At the r²SCAN+rVV10 level, P_S in freestanding 1L WS2 (2H phase, biaxial strain ε = +4%) (remark: not checked against measurements) shows a formation energy when neutral (from black P and α-S) of 1.74 eV.
At the r²SCAN+rVV10 level, substitutional Nb on the Se site in freestanding 2H-MoSe2 monolayer (remark: a lower bound, as the guest's own compounds aren't counted; not checked against measurements) shows a defect formation energy in the neutral charge state, Mo-rich limit, bulk bcc Nb as the Nb reservoir of 3.04 eV and a defect formation energy in the neutral charge state, Se-rich limit, bulk bcc Nb as the Nb reservoir of 4.06 eV.
According to rev-vdW-DF2, gold ad-atom on a free-standing TiS3 sheet one layer thick (remark: depends on the cell's size; a carrier spreads over the cell; not checked against measurements) has a zero-charge defect formation energy, bulk fcc gold reservoir of 1.81 eV.
According to rev-vdW-DF2, W_Mo in freestanding 1L MoS2 (2H phase, biaxial strain ε = +4%) (remark: a lower bound, as the guest's own compounds aren't counted; not checked against measurements) has a defect formation energy in the neutral charge state, Mo-rich limit, bulk bcc W as the W reservoir of 0.16 eV and a defect formation energy in the neutral charge state, S-rich limit, bulk bcc W as the W reservoir of -2.38 eV.